DFT results

At the LDA level, perovskite SrTiO3 with 5 Ba for Sr in 8 formula units (one quasi-random cell, stress-free) (remark: not checked against measurements) shows a total energy relative to the perovskite end members (0.375 SrTiO3 + 0.625 BaTiO3) of 14.8 meV per formula unit.